Calculations on the clean NiAl(110) surface after uptake of 13.0 N atoms/nm² (0.92 nm² surface cell) with rev-vdW-DF2//r²SCAN+rVV10 (remark: a rebuilt layer, which a real surface needn't reach; r2SCAN+rVV10 missed its lab check on level shifts) yield an electronic work function of 4.54 eV and a modification-induced work function change, ΔΦ of -0.34 eV.

Calculations on a self-supporting film (orientation (100), thickness 1.16 nm) of Ir in Fm-3m (6-atomic-layer slab, ordered F adsorption on the top side at a coverage of 6.7 × 10¹⁴ atoms/cm²) with RPBE on rescaled r²SCAN geometries (remark: this method missed its lab check on elements' work functions) yield a mean work function φ (upper and lower surfaces) of 5.78 eV.

With RPBE on rescaled r²SCAN geometries, we obtain for a freestanding NW (wire axis ∥ [111], D = 1.04 nm) of RhSi in P2₁3 (54 atoms/cell, cell formula Rh₂₇Si₂₇) (remark: this method missed its lab check on elements' work functions; partly reconstructed from the ideal cut) a workfunction ϕ of 4.64 eV.

Calculations on an inhibitor layer of (dimethylamino)trimethylsilane (bound by SiMe3(NMe2) → SiC5H14N* + ½ H2) on bare Pt(111) surface (0.6 molecules per nm² in a 1.67 nm² surface cell) with r²SCAN+rVV10 yield a vacuum level relative to the Fermi level, E_vac − E_F of 4.70 eV.